First-principles data

compound; symmetry; system; method; remark; result
vitreous TiO2; -; reaction Ti-O + HF → Ti-F + H-O of one molecule with one Ti-O bond, at one 1.79 Å bond picked for a low product, with the attacked Ti bonded to 5 O, and the leaving O to 2 Ti at an angle of 138° to the bond; PBE0-D3(BJ) on r2SCAN+rVV10 geometries; "a learned potential made the glass; the attacked bond doesn't fully break"; "theoretical gap of the cell at Γ (at the transition state) 5.00 eV; theoretical gap of the cell at Γ (in the product) 4.97 eV"
quartz (silicon dioxide); P3221, No. 154; Pt interstitial (Pt_i), charge 0; r2SCAN; such values missed their lab check; "initial-state O 1s binding-energy shift from the perfect crystal (one atom 3.2 Å from the defect's centre) 0.16 eV; initial-state O 1s binding-energy shift from the perfect crystal (one atom 3.3 Å from the defect's centre) -0.40 eV; initial-state O 1s binding-energy shift from the perfect crystal (one atom 3.4 Å from the defect's centre, the lower in value of 2 sorts there) 0.04 eV; initial-state O 1s binding-energy shift from the perfect crystal (one atom 3.4 Å from the defect's centre, the higher in value of 2 sorts there) 0.22 eV; initial-state O 1s binding-energy shift from the perfect crystal (one atom 3.6 Å from the defect's centre) -0.38 eV; initial-state O 1s binding-energy shift from the perfect crystal (one atom 3.7 Å from the defect's centre) 0.32 eV"
clean Mo(110); -; "reaction OctSH → C8H17S* + H* (by C-H scission; OctSH = 1-octanethiol), 1.54 nm² cell"; RPBE//r2SCAN+rVV10; not checked against measurements; reaction energy (from the separated reactants to the adsorbed products) -0.32 eV
polar orthorhombic (Pca21) Hf0.5Zr0.5O2 with Zn on 6.25% of the cation sites and compensating vacancies on 3.12% of the O sites; -; stress-free, one quasi-random Hf15Zr15Zn2O62 cell, uniform polarization reversal through the tetragonal structure; r2SCAN+rVV10; -; "volume per cation site (at the transition state) 33.28 Å³; theoretical band gap (at the transition state) 4.25 eV"
amorphous HfO2 with 6.7 OH per nm²; -; "reaction O-H* + HfCl4 → O-HfCl3* + HCl at a full inhibitor layer of hexanethiol (bound by HexSH + OH* → C6H13S* + H2O; 4.2 per nm²), less one molecule per cell,, 1.19 nm² cell"; ωB97M-V//r2SCAN+rVV10; "not checked against measurements; a higher saddle may lie on the way; an unconfirmed saddle; one patch of a glass that a learned potential made"; "transition-state energy (relative to the separated reactants) -1.36 eV; activation barrier (from the adsorbed state) 0.92 eV; shift of the transition-state energy by the inhibitor (inhibited less uninhibited surface, each at its best site) 0.25 eV"
β-gallium(III) oxide; -; C interstitial (C_i), in its lowest form at each charge; HSE06; not checked against measurements; "transition level above valence band (+4/+2) 2.29 eV; pressure coefficient of the transition level's height above the valence band (+4/+2) -9 meV/GPa; pressure coefficient of the transition level's depth below the conduction band (+4/+2) 55 meV/GPa"
Rh; Fm-3m; in shear on (111) along [-1-12], other stresses relaxed; RPBE; -; "true shear stress (at 21% shear strain) 18.3 GPa; true shear stress (at 24.5% shear strain) 18.0 GPa; true shear stress (at 28% shear strain) 16.8 GPa"
dinickel silicide; Pnma, No. 62; unsupported (100) film with a thickness of 0.49 nm, made, 12 atomic layers, both faces Ni-terminated and cut 0.63 Å above the next Ni layer, 300 K, current along [010]; RPBE on rescaled r2SCAN geometries; not checked against measurements; "ballistic conductance per width 5.10 G₀/nm; ballistic conductance per cross-sectional area 0.785 ×10¹⁵ S/m²; ratio to the bulk's ballistic conductance per area 1.22; ratio to the bulk's conductivity (at the same constant relaxation time) 0.847"